Calculated properties

CrMoP2 in P-3m1
functional: OFR2
density of states N(E) averaged over approximately E_F ± 0.4 eV: 0.545 states/eV per atom

In4Al2N5P in P3m1, no. 156
functional: rev-vdW-DF2
density of states N(E) averaged over approximately E_F ± 0.4 eV: 0.093 states/eV per atom

PbAs in C2/m, no. 12, -4.5% strain along [001], no Poisson relaxation
functional: r2SCAN-L
density of states N(E) averaged over approximately E_F ± 0.4 eV: 0.188 states/eV per atom

PbCoS2 in P4/nmm, no. 129, ferromagnetic
functional: AM05
density of states N(E) averaged over approximately E_F ± 0.4 eV: 0.592 states/eV per atom

Au8AgIn2 in C2/m, no. 12
functional: BLYP
density of states N(E) averaged over approximately E_F ± 0.4 eV: 0.291 states/eV per atom

InFeIr2 in P4/mmm, no. 123, 67% unlike-species pairs, P4/mmm ordering
functional: DFT (PBEsol)
density of states N(E) averaged over approximately E_F ± 0.4 eV: 0.764 states/eV per atom
DOS spin polarization near E_F: -43.51 %
max. atomic spin moment m_s: 3.135 μ_B
configurational energy (Fm-3m ordering taken as zero): 29.99 meV/atom

SrAg2AuGa4 in I4/mmm, no. 139, uniaxial strain ∥ [001]: +3.6%
functional: r2SCAN meta-GGA
density of states N(E) averaged over approximately E_F ± 0.4 eV: 0.367 states/eV per atom
longitudinal stress in uniaxial tension (+) or compression (−): 1.446 GPa

ordered NbCoGe0.5Si0.5 in Pmc2_1, no. 26, at 4 GPa
functional: DFT (PBEsol)
density of states N(E) averaged over approximately E_F ± 0.4 eV: 0.557 states/eV per atom